Calculated properties

Task: estimate the PBE0@PBE result for Zr<sub>2</sub>SrBaO<sub>6</sub> (space group Amm2).
Answer: theoretical band gap 5.78 eV